Calculated properties

With DFT (r2SCAN), we obtain for barium copper germanide (BaCu₉Ge₄) in I4/mcm a magnetic moment of 0.00 μB per atom.
With hybrid DFT (HSE06), we obtain for silver bismuth telluride (Ag₃BiTe₄) in P1̄ a computed least direct gap of 0.60 eV and a computed band gap with spin-orbit coupling of 0.11 eV.
Calculations on radium lanthanum aluminum oxide (RaLaAlO₄) in P2₁2₁2₁ with DFT (r2SCAN) yield an electronic permittivity by r2SCAN of 3.89.
Calculations on strontium tin selenide (SrSn₃Se₄) in Pm with hybrid DFT (HSE06) yield a computed least direct gap of 0.96 eV.
With r2SCAN0, we obtain for barium lanthanum zirconium oxide (Ba₈LaZr₇O₂₄) in Pm3̄m a largest atomic moment of 0.16 μB and a magnetisation of 0.02 T.
With r2SCAN+rVV10, we obtain for lanthanum zirconium nitride (La₂ZrN) in Immm a density of 6.17 g/cm³, an energy above competing phases of 196 meV/atom, a cohesive energy of 5.63 eV/atom and a states at Fermi level of 0.78 per eV per atom.
With r2SCAN+rVV10, we obtain for magnesium tungsten nitride (Mg₃WN₄) in Pmn2₁ a formation energy of -1.10 eV per atom.
Calculations on Va_O× in calcium tin oxide (Ca₂Sn₃O₈) in C2/m with DFT (r2SCAN) yield a change of the net moment by a vacancy of 0.00 μB.
Calculations on Hg5Ga2Se8 in I-4m2 with r2SCAN+rVV10 yield an energy of the cheapest swap of two unlike atoms of 0.02 eV.
With r2SCAN+rVV10, we obtain for magnesium cadmium selenide (MgCd₄Se₅) in I4̄ a density of 5.17 g/cm³, an energy above competing phases of 6 meV/atom and a cohesive energy of 2.93 eV/atom.
With DFT (r2SCAN), we obtain for Mg₄Au₃In intermetallic in R3̄m a density of 9.04 g/cm³, an energy above competing phases of 40 meV/atom, a cohesive energy of 2.91 eV/atom and a states at Fermi level of 0.27 per eV per atom.
With r2SCAN with independent particles and HSE06's gap, at 589 nm, we obtain for Ruddlesden–Popper Ti₂Sr₃O₇ in I4/mmm (gap: HSE06, wavelength: 589, thickness: 500) a refractive index at 589 nm, if that lies below the direct gap of 2.18 and a birefringence at 589 nm, if that lies below the direct gap of 0.028.